Simulation summary

- dissociation of adsorbed AlClI3 into adsorbed AlI3 and Cl on the Al/Ni-terminated NiAl(110) surface: rev-vdW-DF2 (remark: this method missed its lab check; an adsorbate has partly split; no saddle was found on the path) energy of the proposed path's top above the adsorbed reactant 0.70 eV
- O on N's site in a stack of amorphous SiO2 between TaN(001) electrodes with 4.0 more O per nm², in the electrode's outer plane at interface 1, at a site bonded to 5 Ta, 8.0×10¹³ per cm²: HSE06 hybrid DFT (remark: one site in one model; not checked against measurements) formation energy at the electrode's Fermi level (against O2 molecules and N2 molecules) -1.81 eV